formula & space group & system & method & calculated direct gap E_g,dir [eV] \\
\hline
tetragonal ordered Hf0.5Zr0.5SnSe4 & I-4m2 & lattice fixed to that of HfZrSn2S8 & hybrid DFT (HSE06) & 1.939 \\
rhombohedral ordered MgS0.5Se0.5 & R-3m & - & MVS & 3.890 \\
CaBiAsO6 & P312 & +1% biaxial strain in the (11-20) plane, other dimensions held & RS-DDH & 4.037 \\
trigonal RhNaTe2 & P-3m1 & - & SCAN+rVV10 & 0.712 \\